First-principles data

Q: What does DD-PBE0 on HSE06 geometries give for a vacancy of Ga in zinc-blende GaAs (F-43m) (charge -2, spin 1/2, about C3v symmetry, nucleus: Ga with 4 As at 2.43 to 2.48 Å, 4.61 Å from the atom with the most spin, mean of 6 alike) (remark: sensitive to the k-mesh)?
A: The spin-up minus spin-down electron count in the atom's Voronoi cell is 0.000 electrons.

Task: estimate the transition-state theory on r2SCAN+rVV10 result for Mo(C6H6)2 adsorbed on W (110), bare (1.13 nm² surface unit cell, gas-phase pressure of 10 Pa) (remark: a structure isn't fully relaxed; crowded by its periodic images; the adsorbed molecule has a nearly broken bond).
Answer: log₁₀ of the equilibrium fractional surface coverage of the undissociated molecule at 250 °C, reactions excluded 0.0

Q: What does HSE06 + one-dimensional multiphonon theory give for Os on Si's site in α-quartz SiO2 (P3221) (net spin 1 μB at charge +1 and 0 μB at charge 0) (remark: the spin is unsure; from an extrapolated curve; such values missed their lab check badly, and real capture can be far faster)?
A: The direct nonradiative multiphonon hole capture cross section at T = 300 K, initial charge state 0 is 4.3e-23 cm², the direct nonradiative multiphonon hole capture cross section at T = 150 K, initial charge state 0 is 1.3e-23 cm², the direct nonradiative multiphonon hole capture cross section at T = 450 K, initial charge state 0 is 1.9e-22 cm², the nonradiative hole capture coefficient at 300 K, direct multiphonon emission, for a centre initially in charge state 0 is 2.5e-16 cm³/s and the local Arrhenius activation energy of the cross-section for capturing a hole at charge 0, near 300 K is 0.07 eV.

Q: What does RPBE + a wind-force scattering model give for a single Al self-diffusion hop by the vacancy mechanism in Cu$_2$Al$_3$ (P-3m1, no. 164) (2.94 Å hop of Al from Wyckoff position 1a to Wyckoff position 2d, jump vector (0.33, 0.67, 0.35) in fractional coordinates) (remark: the same calculation in r2SCAN missed its lab check; the calculated sign isn't robust)?
A: The electron-wind coefficient K = Z*$_{wind}$ ρ for current along the jump (negative for a push along the electron flow) is -35 μΩ cm.

Q: What does PBEsol give for YIr$_3$B$_2$ (P6/mmm, no. 191) (r2SCAN-optimized geometry)?
A: The a-axis ρ₀λ figure of merit in the constant-mean-free-path approximation is 25.5 ×10⁻¹⁶ Ω m², the resistivity–mean free path product for transport along c, constant-λ approximation is 8.48 ×10⁻¹⁶ Ω m² and the product of bulk resistivity and electron mean free path ρ$_{0λ}$ (constant λ, conductivity averaged over directions) is 15.3 ×10⁻¹⁶ Ω m².

Task: estimate the r2SCAN+rVV10//rev-vdW-DF2 result for the (101) surface of Rh2Si (Pnma) (outer planes as cut: Rh/Rh/Si/Rh at depths of 0.0/0.2/0.5/0.8 Å, axes: 5.5 × 3.9 × 7.4 Å) (remark: not checked against measurements).
Answer: surface energy σ (at mid-range chemical potentials) 3.0 J/m²

Q: What does r2SCAN+rVV10 on rescaled PBEsol geometries give for the indium impurity atom on the (0001) facet of Ru (P6$_3$/mmc, no. 194) (unreconstructed vicinal (01-19) surface, close-packed A-type step (square microfacet), alternating A and B steps, average terrace width 10.5 Å, one In per 8.1 Å of step length, relative to In substituting for a surface-layer Ru atom at the terrace center) (remark: not checked against measurements)?
A: The substitutional site energy at a step-edge Ru position is -0.26 eV, the site energy for substitution of a top-layer Ru atom at the foot of the step is 0.77 eV, the site energy as a step-attached adatom (extra Ru atom referenced to the bulk) is -0.18 eV and the site energy as a terrace adatom (extra Ru atom referenced to the bulk) is 0.81 eV.

Q: What does B3LYP-D4/C-PCM with no outer waters give for the monocation [Au(C$_6$H$_5$N$_3$)(H$_2$O)]⁺ in water solution (linear, singlet, ligand bound by 1 ring N, protonated at ring N; ligand, in any protonation state: benzotriazole)?
A: The max. harmonic vib. freq. is 3776 cm-1.